Calculated properties

formula, symmetry, case, functional, result
Cu2ZnGeTe4, I-42m, "+1.5% uniaxial deformation along [100], cell otherwise fixed", DFT (PBEsol), E(ε) − E(0) 1.436 meV/atom; longitudinal stress in uniaxial tension (+) or compression (−) 1.144 GPa
B2NAs, P-4m2, uniaxially strained by -1.6% along [001], r2SCAN meta-GGA, E(ε) − E(0) 3.310 meV/atom; longitudinal stress in uniaxial tension (+) or compression (−) -6.690 GPa
InGaAl4P2As4, Cm, +3% biaxial strain in the (100) plane, GFN1-xTB (tight binding), E(ε) − E(0) 13.74 meV/atom; average of the two in-plane principal stresses (tension taken as positive) 3.264 GPa
rock-salt magnesium selenide, -, uniaxially strained by -1.5% along [111], PBEsol+D3, E(ε) − E(0) 1.651 meV/atom; longitudinal stress in uniaxial tension (+) or compression (−) -1.686 GPa